La₄Bi₃Te(001) slab (I4/mmm); RPBE; non-dissociative N₂ adsorption energy with the RPBE functional -0.14 eV
SrAl₂C₂ (Pnma); r2SCAN meta-GGA; crystallographic density D_x 4.05 g cm⁻³; cohesive energy 4.98 eV per atom
half-Heusler ThPtSn(310) slab; r2SCAN meta-GGA; surface energy 1.43 J m⁻²
ZnIn₂SiAs₄ (I4̄); r2SCAN meta-GGA; calculated band gap 0.71 eV